GGA-PBEsol run on Na2YInI6 (space group R3) finished: bulk modulus B = 14 GPa
PET-OMat-S+D3(BJ) (machine-learned potential) run on iodine dioxide fluoride (space group Cc), +1% (010) biaxial strain finished: lowest optical phonon frequency at Γ (imaginary shown as negative) = 82.10 1/cm